With PBEsol+DMFT, we obtain for TiSi2C3 (P3m1) (uniaxial strain ∥ [0001]: -3%) a largest lasting magnetic moment of any d shell in the paramagnetic regime of 0.042 μB and a largest instantaneous d-shell magnetic moment of 1.464 μB.
Calculations on TaPd (P4/mmm) with PBEsol+DMFT yield a largest lasting magnetic moment of any d shell in the paramagnetic regime of 0.019 μB, a largest instantaneous d-shell magnetic moment of 0.825 μB and a m*/m_band of 1.012.
With PBEsol+DMFT, we obtain for Ta2VN3 (Cm) (same cell size and shape as Ta2NbN3) a largest lasting magnetic moment of any d shell in the paramagnetic regime of 0.048 μB, a largest instantaneous d-shell magnetic moment of 1.681 μB and a m*/m_band of 1.183.
With PBEsol+DMFT, we obtain for Ru3PtNi2 (P3m1) a largest lasting magnetic moment of any d shell in the paramagnetic regime of 0.382 μB, a largest instantaneous d-shell magnetic moment of 1.585 μB and a m*/m_band of 1.747.
With PBEsol+DMFT, we obtain for Mo (Im-3m) (-1.6% biaxial strain in the (110) plane) a largest lasting magnetic moment of any d shell in the paramagnetic regime of 0.074 μB, a largest instantaneous d-shell magnetic moment of 1.742 μB and a m*/m_band of 1.097.
With PBEsol+DMFT, we obtain for nickel nitride (P-6m2) a largest lasting magnetic moment of any d shell in the paramagnetic regime of 0.498 μB, a largest instantaneous d-shell magnetic moment of 1.125 μB and a m*/m_band of 2.679.
Calculations on Ta5Mo (Cmmm) with PBEsol+DMFT yield a largest lasting magnetic moment of any d shell in the paramagnetic regime of 0.045 μB, a largest instantaneous d-shell magnetic moment of 1.720 μB and a m*/m_band of 1.011.
Calculations on Rb2PdTe2 (Immm) with PBEsol+DMFT yield a largest lasting magnetic moment of any d shell in the paramagnetic regime of 0.007 μB and a largest instantaneous d-shell magnetic moment of 0.705 μB.
With PBEsol+DMFT, we obtain for Ni3In2Sb (P6/mmm) a largest lasting magnetic moment of any d shell in the paramagnetic regime of 0.073 μB, a largest instantaneous d-shell magnetic moment of 0.972 μB and a m*/m_band of 1.264.
Calculations on zinc orthotitanate (Pbam) (same cell size and shape as Zn2HfO4) with PBEsol+DMFT yield a largest lasting magnetic moment of any d shell in the paramagnetic regime of 0.013 μB and a largest instantaneous d-shell magnetic moment of 1.142 μB.
Calculations on Ti2VBi (P4/mmm) with PBEsol+DMFT yield a largest lasting magnetic moment of any d shell in the paramagnetic regime of 0.337 μB, a largest instantaneous d-shell magnetic moment of 1.907 μB and a m*/m_band of 1.290.
With PBEsol+DMFT, we obtain for ScNiF6 (R-3) (at p = 6 GPa) a largest lasting magnetic moment of any d shell in the paramagnetic regime of 2.803 μB and a largest instantaneous d-shell magnetic moment of 2.833 μB.